{"compound": "aniline adsorbed on bare tetragonal W2N(001), of the β-Mo2N type", "system": "undissociated, 0.68 molecules/nm²", "method": "r2SCAN+rVV10", "remark": "the surface is metastable, as it has a lower form", "d_min(C_ads-W_surf) [Å]": 2.22, "largest Δr(C–C) upon adsorption [Å]": 0.129, "maximum change in C–N bond length upon adsorption [Å]": -0.020}